Computed values

| formula | space group | case | functional | remark | result |
|---|---|---|---|---|---|
| wurtzite GaN | P63mc | vacancy of Ga next to a vacancy of N, net spin 1 μB at charge +1 and 0 μB at charge 0 | r2SCAN meta-GGA | such energies were too low in their lab check | vertical emission energy for radiative electron capture at charge state +1 1.10 eV; vertical optical transition energy for electron ionization at q = 0 1.95 eV; vertical luminescence energy for valence-band hole capture, initial defect charge 0 0.41 eV; optical ionization energy (vertical) for hole detrapping from charge +1 1.26 eV |
| monoclinic HfO2 | P21/c | Tc on Hf's site, net spin 2 μB at charge +1 and 3 μB at charge 0 | DD-r2SCAN | the host also self-traps holes; such values missed their lab check | vertical luminescence energy for valence-band hole capture, initial defect charge 0 0.78 eV; optical ionization energy (vertical) for hole detrapping from charge +1 3.76 eV |
| β-silicon nitride | - | Sb_N, N site surrounded by 3 Si atoms averaging 1.74 Å away, m_tot(q = -2) = 0 μB, m_tot(q = -3) = 1 μB | DD-r2SCAN | it has rearranged away from the named sites; one charge is never the lowest (negative U); such values missed their lab check | vertical emission energy for radiative electron capture at charge state -2 0.09 eV; vertical optical transition energy for electron ionization at q = -3 2.26 eV; vertical luminescence energy for valence-band hole capture, initial defect charge -3 4.69 eV; optical ionization energy (vertical) for hole detrapping from charge -2 6.86 eV |
| alpha-quartz SiO2 | P3221 | Hf on Si's site next to interstitial H, net spin 0 μB at charge +1 and 1 μB at charge 0 | HISS | one charge is never the lowest (negative U); such values missed their lab check | vertical emission energy for radiative electron capture at charge state +1 0.83 eV; vertical optical transition energy for electron ionization at q = 0 4.47 eV; vertical luminescence energy for valence-band hole capture, initial defect charge 0 4.50 eV; optical ionization energy (vertical) for hole detrapping from charge +1 8.14 eV |